Computed values

Calculations on AlCu [Fd-3m, #227] with EAM (force field) yield an energy relative to the R-3m ordering of 0.064 meV atom⁻¹.
Calculations on PtPd [Fd-3m, #227] with r²SCAN yield an energy relative to the R-3m ordering of 1.699 meV atom⁻¹.
With HSE06, we obtain for Pb2SeTe [P4/mmm] (P2/m order with 67% unlike pairs) (remark: doubtful: it includes the strain energy of another functional's geometry) an energy relative to the R-3m ordering of 26.41 meV atom⁻¹.
Calculations on TaWC2 [Fd-3m, #227] with RPBE (remark: doubtful: it includes the strain energy of another functional's geometry) yield an energy relative to the R-3m ordering of 0.522 meV atom⁻¹.